CO/Rh(111)
functional: detailed balance with unit sticking on optB88-vdW//rev-vdW-DF2
remark: the same calculation in rev-vdW-DF2 missed its lab check on binding energies
desorption rate constant at 200 °C, log10(k/s⁻¹): -4.6
desorption rate constant at 300 °C, log10(k/s⁻¹): -1.0
desorption rate constant at 400 °C, log10(k/s⁻¹): 1.5

MoO2F2/Mo(110)
functional: detailed balance with unit sticking on optB88-vdW//rev-vdW-DF2
remark: the same calculation in rev-vdW-DF2 missed its lab check on binding energies
desorption rate constant at 200 °C, log10(k/s⁻¹): -25.1
desorption rate constant at 300 °C, log10(k/s⁻¹): -17.6
desorption rate constant at 400 °C, log10(k/s⁻¹): -12.4

CH3NH2 adsorbed on Ru(10-15)
functional: detailed balance with unit sticking on r2SCAN+rVV10//rev-vdW-DF2
remark: the same calculation in rev-vdW-DF2 missed its lab check on binding energies
desorption rate constant at 200 °C, log10(k/s⁻¹): -1.2
desorption rate constant at 300 °C, log10(k/s⁻¹): 1.8
desorption rate constant at 400 °C, log10(k/s⁻¹): 3.8

Co(CO)3(NO) adsorbed on Co(0001)
functional: detailed balance with unit sticking on optB88-vdW//rev-vdW-DF2
remark: the same calculation in rev-vdW-DF2 missed its lab check on binding energies; a ligand is bound by another atom than usual; some starts fell apart, so it may be short-lived
desorption rate constant at 200 °C, log10(k/s⁻¹): -9.7
desorption rate constant at 300 °C, log10(k/s⁻¹): -4.6
desorption rate constant at 400 °C, log10(k/s⁻¹): -1.1